Calculated properties

r²SCAN with HSE06 band edges run on BaAuSF (space group Cmme), Ba-site Eu (EuBa) finished: unpaired electron number in the q = 0 state = 7
DFT-r2SCAN run on ZnSi0.643Ge0.357As2 (space group I-42d), substitutionally disordered alloy finished: mean atomic volume = 22 Å³/atom
DFT-r2SCAN run on calcium nitride (Ca3N2) (space group Ia-3), (111)-oriented surface, top layer 3 Ca, then 3 Ca and 3 Ca finished: E_surf = 0.8 J m⁻²
DFT-r2SCAN run on Zr3Al2 (space group P4_2/mnm), (001)-oriented surface, top layer 2 Zr, then Al finished: E_vac − EF = 3.2 eV
r²SCAN+rVV10 with HSE06 band edges run on Y2TeSe2 (space group Immm), interstitial Y (remark: further charges may be stable) finished: unpaired electron number in the q = +3 state = 0.00, unpaired electron number in the q = +2 state = 1, unpaired electron number in the q = +1 state = 2
r²SCAN+U run on K2NaNiF6 (space group I4/mmm), (100) surface, ending in 2 F over K2NaNiF2, from the bulk band edges finished: VBM depth below vacuum = 7.4 eV
r²SCAN+rVV10 run on TlTiSbO4 (space group P2_1/m) finished: formation energy = -2.1 eV atom⁻¹
DFT-HSE06 run on CaHfTi2O7 (space group P-1), Nb on Hf's site, site 2i at 0.5 0.76 0.97 finished: (0/+) thermodynamic transition level above the valence band edge = 3.85 eV, (0/+) thermodynamic transition level below the conduction band edge = 0.78 eV
DFT-r2SCAN run on CuHg2AlS4 (space group I-4), (110)-oriented surface, top layer half a layer of CuHg, then S finished: shift of the outer Cu atoms toward the vacuum, relative to the slab midplane = -0.80 Å, shift of the outer Hg atoms toward the vacuum, relative to the slab midplane = -0.77 Å
DFT-HSE06 run on Cu2Ga2Te3S (space group C2), interstitial H finished: (-/+) thermodynamic transition level above the valence band edge = 0.75 eV, (-/+) thermodynamic transition level below the conduction band edge = 0.73 eV
DFT-r2SCAN run on LaAu2GaSn (space group P4/nmm), (101)-oriented surface, top layer half a layer of La, then AuGa finished: E_surf = 1.0 J m⁻²
r²SCAN with HSE06 band edges run on GaAl4P5 (space group Imm2), P on the Ga site (PGa) finished: ZPL (h⁺ capture at q = +1) = 1.24 eV, reorganization energy for hole capture by the q = +1 defect = 0.24 eV, average phonon energy for hole capture in charge state +1 = 41 meV, lower-bound estimate of the Huang–Rhys parameter S for hole trapping in charge state +1 = 5.8, classical barrier for nonradiative hole capture in charge state +1 = 1.06 eV, emission peak energy for radiative hole capture in charge state +1 = 1.00 eV
DFT-r2SCAN run on LuNi2Si2 (space group I4/mmm), (103) surface, ending in Ni over Si finished: shift of the outer Ni atoms toward the vacuum, relative to the slab midplane = -0.32 Å
r²SCAN+rVV10 run on vacancy-ordered double perovskite Rb2ZrCl6 (space group Fm-3m), (111) surface, ending in RbCl3 over Zr finished: mean in-plane tensile surface stress = 0.0 N/m
DFT-HSE06 run on yttrium sulfate (Y2(SO4)3) (space group R-3c), (0001)-oriented surface, top layer Y, then 3 O, from the bulk band edges finished: electron affinity (EA) = 0.6 eV
r²SCAN+rVV10 run on C4H8CaO10P2 (space group P2/c) finished: monolayer EA = 2.17 eV, layer thickness between outermost atomic planes = 10.77 Å, centre-to-centre layer separation in the crystal = 12.34 Å, minimum interatomic separation between neighbouring layers = 1.63 Å
r²SCAN+rVV10 with HSE06 band edges run on InSb2S4Cl (space group C2/m), In-site Mn (MnIn) finished: unpaired electron number in the q = +1 state = 3, unpaired electron number in the q = 0 state = 4, unpaired electron number in the q = -1 state = 5
PBE0 run on wurtzite zinc oxide (space group P6_3mc), Ag–F defect pair (AgZn–FO) finished: E_bind (positive = bound) for (Ag_Zn-F_O)^{•} formed from Ag_Zn^{×} + F_O^{•} = 0.51 eV, E_bind (positive = bound) for (Ag_Zn-F_O)^{×} formed from Ag_Zn′ + F_O^{•} = 0.91 eV
DFT-r2SCAN run on MgCdZn2O4 (space group I-42m), (102)-oriented surface, top layer O, then MgCdZn2O2, from the bulk band edges finished: VBM depth below vacuum = 5.9 eV
r²SCAN with HSE06 band edges run on HgBeS2 (space group Pna2_1), Hg-site vacancy (VHg) (remark: further charges may be stable) finished: zero-phonon energy for electron capture at a centre of charge -1 = 1.78 eV, relaxation energy for electron capture in charge state -1 = 0.43 eV, mean phonon energy Eph for capture of an electron by the -1 charge state = 44 meV, classical barrier for nonradiative electron capture in the -1 charge state = 1.05 eV, vertical emission energy for radiative electron capture by the -1 state = 1.35 eV, full width at half maximum of the emission band at 300 K for electron capture at charge -1 = 0.39 eV
r²SCAN with HSE06 band edges run on Rh2O3(II)-type alumina, O-site vacancy (VO), site 4c at 0 0.95 0.25 (remark: further charges may be stable) finished: spectral width of the emission at T = 300 K (h⁺ capture, initial q = +1) = 0.90 eV
r²SCAN+rVV10 run on Cs4Re6(CN)4S9 (space group P-1), (01-1)-oriented surface, top layer N, then N and Cs, from the bulk band edges finished: VBM depth below vacuum = 4.4 eV
RPA+ on r²SCAN's orbitals run on HfZrO4, Ag migration by the interstitial mechanism, ordered ferroelectric, charge +1 (remark: this method missed its lab check) finished: migration energy along the [1 0 0] direction = 1.27 eV
r²SCAN with HSE06 band edges run on cadmium arsenate (Cd3(AsO4)2) (space group P2_1/c), O-site C (CO), site 4e at 0.12 0.56 0.11 (remark: further charges may be stable) finished: zero-phonon energy for electron capture at a centre of charge +3 = 1.82 eV, relaxation energy for electron capture in charge state +3 = 1.31 eV, mean phonon energy Eph for capture of an electron by the +3 charge state = 62 meV, lower bound on the electron–phonon coupling strength (Huang–Rhys S) for electron capture at defect charge +3 = 21.1, classical barrier for nonradiative electron capture in the +3 charge state = 0.05 eV
r²SCAN with HSE06 band edges run on Bi3ScO6 (space group R-3), O-site Cl (ClO), site 18f at 0.05 0.2 0.39, in the growth that favours it most finished: energy of formation for net charge +1 with the electron chemical potential at the VBM = -0.04 eV, energy of formation for net charge -1 with the electron chemical potential at the VBM = 5.09 eV
DFT-r2SCAN run on KNaCuSi4O10 (space group P-1), (001) surface, ending in 2 O over NaCu, from the bulk band edges finished: electron affinity (EA) = 4.6 eV
DFT-r2SCAN run on Y3Zn4Ga4 (space group Immm), (100)-oriented surface, top layer Y3Zn4Ga4, then Y3Zn4Ga4 finished: shift of the outer Y atoms toward the vacuum, relative to the slab midplane = -0.05 Å, shift of the outer Zn atoms toward the vacuum, relative to the slab midplane = 0.03 Å
DFT-r2SCAN run on beta-TiCu3, (001)-oriented surface, top layer 2 Cu, then Cu finished: shift of the outer Cu atoms toward the vacuum, relative to the slab midplane = -0.06 Å
DFT-r2SCAN run on GaP, Mg migration by the interstitial mechanism, zinc-blende, charge +2 finished: 3D migration barrier = 1.03 eV
r²SCAN+rVV10 run on Co2NbS3 (space group P2_1/m) finished: E_exfol = 22.6 meV/Å², exfoliation energy = 69 meV per atom, Φ_monolayer = 4.97 eV, layer thickness between outermost atomic planes = 3.29 Å, layer strain upon isolation from the bulk = -0.2 %
r²SCAN with HSE06 band edges run on anhydrite (calcium sulfate), Ca-site vacancy (VCa), in the growth that favours it most (remark: further charges may be stable) finished: defect formation energy at mid-gap = -1.13 eV
r²SCAN+rVV10 run on Ca2RhB (space group C2/m) finished: calculated monolayer energy gap = 0.00 eV